Calculated properties

GdLa3O [P4/mmm] by HSE → formation energy -1.14 eV per atom